Calculated properties

Compound, Space group, Case, Theory, Remark, Result
Si(111) whose top-layer Si atoms each carry one H, -, "etch step (*Si)SiF3 + HF(g) + H2O(g) → *SiH + H2O(g) + SiF4(g) (HF breaking the last Si-Si back bond, with H2O as the proton's relay; once the site has reacted with 2 HF), in-plane supercell area: 1.15 nm2", rev-vdW-DF2//r2SCAN+rVV10, not checked against measurements; a better way to the gas may need less; the product probably lies well above its usual form, energy required to desorb both product molecules into the gas phase 0.46 eV
magnesium at the (10-12)[1-210] symmetric tilt grain boundary in hcp ruthenium, -, solute concentration at the boundary of 1 atom/0.69 nm², RPBE, the same calculation in r2SCAN missed its lab check, "minimum segregation energy over all sites, relative to a substitutional site in bulk Ru (negative if bound) -0.58 eV"
perovskite SmAlO3, -, "stress-free, space group Pnma, pseudocubic axes a ≤ b ≤ c", PBEsol on r2SCAN+rVV10 geometries, not checked against measurements, mean O Born charge Z* parallel to a -2.30 e; average Z*_bb(O) -2.38 e; mean cc component of the Born effective charge tensor of O -2.38 e
CuAu-I ordered In0.5Ga0.5As, -, "technetium substituting for gallium, μ_tot(q = +1) = 1 μB, μ_tot(q = 0) = 0 μB", r2SCAN + one-dimensional multiphonon theory with HSE06 coupling, "other routes probably dominate; such values missed their lab check badly, and real capture can be far faster", "σ_n(T = 300 K) for direct multiphonon capture of an electron at a defect of charge +1 7.2e-22 cm²; direct multiphonon-emission cross section for valence-band hole capture at 300 K, q = 0 1.9e-18 cm²"
"gaseous NbCl5, the monomer of Nb2Cl10", -, "from the crystal with space group P21/c, 2 formula units per primitive cell", rev-vdW-DF2, -, total dipole moment 0.00 D; lowest ω_harm 57 cm^-1
Sr-doped rock-salt MgO (4 Sr replacing Mg in 16 formula units), -, "one quasi-random cell, stress-free, space group Cm, pseudocubic axes a ≤ b ≤ c, single domain at 0 K and fixed strain", PBEsol, "the same calculation in r2SCAN+rVV10 missed its lab check; a very soft mode makes the permittivity uncertain along one axis; the cell is polar, so this may be a frozen ferroelectric's response; its symmetry isn't settled; r2SCAN+rVV10 misses the rise in permittivity seen in real (Be,Mg)O films", Tr(ε_static)/3 123; static κ along the a axis 162; static dielectric tensor component ε_bb 162; static dielectric constant along c 43.5
iridium monosilicide, Pnma, "V_Si–N complex, 4 Ir neighboring N, with off-lattice displacement of host Ir", r²SCAN, -, minimum N-Ir distance 1.99 Å; N offset from the closest perfect-lattice Si position (a vacancy) 1.02 Å; off-centre distance of N from the nearest Ir vacancy site 2.8 Å
Si on In's site with added H near the interface of amorphous Al2O3 on amorphous In3GaZn2O8, -, 2.3 Å into the amorphous In3GaZn2O8 from interface 1, HISS, one site in one model; includes a wider rearrangement of the stack; not checked against measurements, "E_b(H) at E_F = E_V of a-In3GaZn2O8 (vs. free H atom, E_b > 0 means bound) 6.16 eV; binding energy E_b referenced to an isolated H atom, positive for a bound state, for the Fermi level at the middle of the amorphous In3GaZn2O8 band gap 4.57 eV; binding energy of H relative to a free H atom (positive if bound), Fermi level at the CBM of amorphous In3GaZn2O8 2.97 eV"
gaseous Re(OH)2, -, name: dihydroxorhenium, B2GP-PLYP-D3(BJ)//ωB97X-D3(BJ), not checked against measurements; a ground state's spin is unsure, adiabatic ionisation potential (AIP) 7.48 eV; EA (vertical) 0.51 eV
indium gallium zinc oxide, P2/m, "V_Zn-H_i pair, Ga and Zn ordered in rows, charge 0, spin 1/2, about C1 symmetry, nucleus: O with 1 Ga at 1.89 Å and 1 Zn at 2.00 Å, with the most spin", r2SCAN on HSE06 geometries, this charge is never the stable one, ¹⁷O quadrupole coupling constant -12.6 MHz; Voronoi spin population of the atom 0.784 electrons
amorphous phase of In-Ga-Zn-O with 2:2:1 cation stoichiometry, -, "O atom (bonded to 2 In, 1 Ga and 1 Zn at 1.96 to 2.25 Å), defect-free, melt-quenched sample 3", LAK on r2SCAN geometries, such values missed their lab check; a learned potential made the glass, ¹⁷O quadrupolar coupling constant C_Q 3.35 MHz
single Ru adatom on the W(110) surface whose outermost layer is one-quarter Pd, -, -, transition-state theory on r2SCAN+rVV10, not checked against measurements; a lower route may have been missed; a lower site may have been missed; the added element's arrangement is assumed, "rate constant k_hop(25 °C) per path, easiest direction 1.6e-13 s⁻¹; rate constant k_hop(100 °C) per path, easiest direction 1.8e-08 s⁻¹; rate constant k_hop(250 °C) per path, easiest direction 0.010 s⁻¹; rate constant k_hop(400 °C) per path, easiest direction 16 s⁻¹"
gas-phase reaction AlFI2 → AlF + I2, -, -, r2SCAN+rVV10//PBE0-D3(BJ), not checked against measurements, ΔH_rxn at 298 K 348.8 kJ/mol
amorphous phase of In-Ga-Zn-O with 2:1:1 cation stoichiometry, -, "O atom (bonded to 1 In, 2 Ga and 1 Zn; 2.80 Å from the defect) at an O vacancy (charge +2; the missing O was bonded to 2 In and 1 Ga; nearest metals In at 2.2 Å, Ga at 2.7 Å, Zn at 2.7 Å, In at 2.7 Å and Zn at 3.0 Å)", r²SCAN, "not checked against measurements; a learned potential made the glass; without the cell's charged background, about 0.2 eV higher per unit of positive charge; with the core hole its sign may differ", "O 1s XPS binding energy shift (initial-state approximation) referenced to the mean of all O sites in the defect-free film 0.87 eV; O 1s binding energy shift in the initial-state approximation, relative to the same atom without the defect 0.18 eV"
"NH2/NH-terminated a-Si3N4 (4.3 NH2 nm⁻², 4.3 NH nm⁻²)", -, "etch step (*N)2SiF2 + HF(g) → (*N)SiF3 + *NH (HF breaking the Si-N back bond; once the site has reacted with 1 HF), Si center, neighbors before reaction F (1.59 Å), F (1.61 Å), N (1.73 Å) and N (1.75 Å), scission of the 1.73 Å bond, 1.16 nm² cell", transition-state theory on rev-vdW-DF2//r2SCAN+rVV10, "r2SCAN+rVV10 missed its lab check on barriers; its edge-sharing tetrahedra may be unusually reactive; one patch of a glass that a learned potential made; one site of one small amorphous model; the surface is metastable, as it has a lower form", log10(r/s⁻¹) for barrier crossing per vacant site from the gas at 1 Torr and 25 °C -9.9; log10(r/s⁻¹) for barrier crossing per vacant site from the gas at 1 Torr and 250 °C -4.6; log10(r/s⁻¹) for barrier crossing per vacant site from the gas at 1 Torr and 600 °C -1.8; common logarithm of the rate coefficient in s⁻¹ for crossing the barrier from the adsorbed state at 25 °C -6.5; common logarithm of the rate coefficient in s⁻¹ for crossing the barrier from the adsorbed state at 250 °C 1.6; common logarithm of the rate coefficient in s⁻¹ for crossing the barrier from the adsorbed state at 600 °C 5.9
C, Fd-3m, "Al on C's site, charge +1, 2 unpaired electrons, no free-carrier scattering, 1e20 defects/cm³, 300 K, relaxation-time approximation", HSE06 (partly with r2SCAN force constants) + T-matrix and Boltzmann transport, "the same calculation in r2SCAN missed its lab check on dopants that give free carriers; leaves out scattering by the defect's spin or reorientation; rough, as its spin state depends on the k-points", frequency below which phonons carry 50% of the heat 5.3 THz; phonon mean free path at 50% cumulative thermal conductivity 2200 nm
gaseous AlCl2(NiPr2), -, name: dichloro(diisopropylamido)aluminium, binary-encounter-Bethe (BEB) theory on Hartree-Fock orbitals with an ωB97M-V threshold, not checked against measurements, Maxwellian-averaged ionization rate coefficient at an electron temperature of 2 eV 4.9e-16 m³/s; Maxwellian-averaged ionization rate coefficient at an electron temperature of 3 eV 4.1e-15 m³/s; Maxwellian-averaged ionization rate coefficient at an electron temperature of 5 eV 3e-14 m³/s; Maxwellian-averaged ionization rate coefficient at an electron temperature of 10 eV 1.7e-13 m³/s
pristine Cu2O(111), -, "ordered monolayer of the alcohol C10H5F17O (R-OH → RO* + H*, R = 1H,1H,2H,2H-perfluorodecyl, H* on a surface anion), grafting density 2.15 molecules/nm², 2 per simulation cell", r2SCAN+rVV10 on rev-vdW-DF2 geometries, "this kind of calculation missed its lab check; such changes were mostly too negative; a non-stoichiometric surface may be more stable; protons moved, so the layer isn't quite the equation's product; includes a rearrangement of the surface", "ΔWF upon coating (vacuum-level offset, band bending not included) -1.04 eV"
α-quartz silicon(IV) oxide, P3221, "As_Si-B_Si pair, charge 0, C1 symmetry, local vibrational mode: the highest of 3, in a phonon gap", r²SCAN, the structure may be metastable in r2SCAN, fractional contribution of the defect's boron atom to the kinetic energy of the mode 0.28; mode kinetic energy fraction on O at 1.73 Å from the defect's B 0.22; mode kinetic energy fraction on the larger contributor of 2 nearby Si atoms 0.09; fractional contribution of a nearby silicon atom to the kinetic energy of the mode (lesser of 2 such contributions) 0.08; kinetic energy distribution (KED) fraction for the most strongly contributing of 3 O atoms located 1.42 Å from the defect B 0.07; kinetic energy distribution (KED) fraction for the 2nd most contributing of 3 O atoms located 1.42 Å from the defect B 0.06
amorphous Ga-Zn oxide (Ga:Zn = 1:2), -, "O atom (neighbours Ga at 1.86 Å (which has 4 O), Zn at 2.02 Å (4 O), Zn at 2.12 Å (4 O), Ga at 2.17 Å (4 O); 2.31 Å from the defect) at interstitial H (charge -1; as H on metal; nearest metals Ga at 1.6 Å, Zn at 1.8 Å, Zn at 2.8 Å, Ga at 2.9 Å and Ga at 2.9 Å)", r2SCAN ΔSCF, "not checked against measurements; a learned potential made the glass; usually not the lowest form at this charge; without the cell's charged background, about 0.2 eV higher per unit of positive charge", O 1s core-level binding energy shift relative to the O average in the defect-free film -0.02 eV
HfCp(NMe2)3 adsorbed on bare RuO2(110), -, "adsorbed as the whole molecule, 0.85 per square nanometre", r2SCAN+rVV10, "the slab's magnetism is unchecked; the slab's magnetism is probably much exaggerated; at best metastable, as a reacted form is lower in r2SCAN+rVV10", "Bader charge on the adsorbate (net, positive for electron loss) 1.14 e; ΔΦ -1.68 eV; absolute Hirshfeld spin moment of the adsorbate 0.94 μ_B"
S substituting for Co at the coincidence interface of B20 CoSi(001) with Ta-terminated WC-type TaN(0001), -, "one solute atom per 1.54 nm², with TaN strained -0.5% and -1.5% to fit a 8:21 surface-cell match at 0° rotation", RPBE, "the same calculation in r2SCAN missed its lab check; an idealized interface, with no sites tried inside the TaN; the interface was relaxed in a higher electronic state; a lower, rearranged form on a fracture surface isn't counted; the host has moments that may be an artifact; the conductor would break within itself first", "Rice-Wang strengthening energy per solute atom (positive = strengthening, negative = embrittling), solute remaining on the CoSi surface -2.02 eV"
alpha-aluminum(III) oxide, R-3c, "Zn diffusing interstitially, path: the lowest for long-range travel, charge +2", r²SCAN, a rival form or path lies close; not checked against measurements, "lowest principal value of the migration dipole tensor, P_saddle − ⟨P_ground⟩ with the ground state averaged over its orientations (positive when it dilates the lattice) 0.2 eV; intermediate principal value of the saddle-point elastic dipole tensor relative to the orientation-averaged ground state (positive = expansive) 8.9 eV; largest principal value of the saddle-point elastic dipole tensor relative to the orientationally averaged ground-state dipole tensor (positive for lattice expansion) 33.2 eV"
"(Ca, Ti)-codoped w-AlN with Ca on 8.33% and Ti on 8.33% of cation sites", -, "(0001) film, biaxial strain ε = +2%, one quasi-random cation arrangement in an Al40Ca4Ti4N48 cell", LDA, the same calculation in r2SCAN+rVV10 missed its lab check, "basal-plane high-frequency permittivity ε_∞,11, 3 ∥ c 5.13; ion-clamped dielectric constant parallel to c 5.45"
zinc blende indium monoantimonide, F-43m, point defect As_In, DD-RSH-CAM, a charge may not be stable; a lower state may be missing; this method missed its lab check, highest stable charge state 2 e
the reaction CH3N(CH3)CHC(CH2)O* → CH3N(CH2)CHC(CH2)O* + H* on Cu(111), -, -, harmonic transition-state theory on rev-vdW-DF2, this method missed its lab check on barriers, "log10 of the rate constant of the forward reaction in s⁻¹ at 200 °C 5.9; log10 of the rate constant of the forward reaction in s⁻¹ at 300 °C 7.1; log10 of the rate constant of the forward reaction in s⁻¹ at 400 °C 8.0; log10 k_b (s⁻¹ per site, unit coverages) at 300 °C 10.6"
gas-phase reaction MnCp(CO)2(SMe2) → MnCp(CO)2 + Me2S, -, -, r2SCAN-D4//PBE0-D3(BJ), this method missed its lab check; a ground state's spin is unsure, bond strength as the dissociation enthalpy at T = 298 K 153.4 kJ/mol
gas-phase reaction HfI4 + SiH(NH2)3 → HfHI3 + SiI(NH2)3, -, second reactant: a molecular model of a hydride on nitride; surface modeled: silicon nitride, PW6B95-D3(BJ)//ωB97X-D3(BJ), "not checked against measurements; the saddle lies below the separated products; another of the model's groups binds in the highest saddle, which may lie too low", singlet TS enthalpy relative to isolated reactants (T = 298 K) -5.8 kJ/mol
bixbyite diindium trioxide, Ia-3, "point defect Ga_In, 1 × 10²⁰ cm⁻³ defects in the +2 charge state on S6 indium sites, excluding phonon scattering by free carriers", PBEsol (partly with r2SCAN force constants) + T-matrix and Boltzmann transport, "the same calculation in r2SCAN missed its lab check on dopants that give free carriers; the defect's scattering is probably a little low; rough, as an atom is too loosely held to be harmonic", phonon thermal conductivity at 300 K with defect-induced force-constant changes but no mass difference 8.78 W/(m K)
"the aqueous conversion of [CeF4(H2O)2]⁻ (distorted octahedral, doublet) to [CeF4(H2O)]⁻ (trigonal bipyramidal, doublet)", -, balanced by liquid water, r2SCAN-D4/SMD//B3LYP-D4 with no outer waters, "not checked against measurements; Ce's f orbital was held fixed, which can move it by several kJ/mol", standard Gibbs energy difference (products − reactants) at 25 °C -2.3 kJ/mol
the aqueous oxidation of the Si-Ge bond of Si(GeH3)(OH)2-GeH3 (a cluster model of SiGe) by H2O2 with F⁻, -, "3 further explicit waters, etchant at 1 mol/L, its parts already together, multistep oxidation", r2SCAN-D4/SMD//B3LYP-D4, this method missed its lab check, "Gibbs free energy of association of the separated reactants into the reactant complex at 25 °C -2.2 kJ/mol; ΔG‡(TS1) vs. separated reactants (Si–F formation, 25 °C) 30.1 kJ/mol; ΔG(INT1, adduct) at 25 °C relative to separated reactants 18.9 kJ/mol; G(INT2) − G(separated reactants) at 25 °C (bond broken, new group on the center) -5.3 kJ/mol; Gibbs energy of the third transition state relative to the separated reactants (Ge-O forms, O-O breaks and 2 H transfers, 25 °C) 14.0 kJ/mol; G(product complex) − G(separated reactants) at 25 °C -452.2 kJ/mol"
hydroxylated monoclinic ZrO2(-111) with 4.5 bridging OH nm⁻², -, "tetrakis(dimethylamido)hafnium adsorbed on a full inhibitor layer of aniline (bound by aniline + OH* → C6H6N* + H2O; 2.3 per nm²), 1.33 nm² periodic slab model", r2SCAN+rVV10, not checked against measurements; it binds more strongly between the inhibitors, "energy of molecular adsorption, with negative values meaning bound -0.99 eV"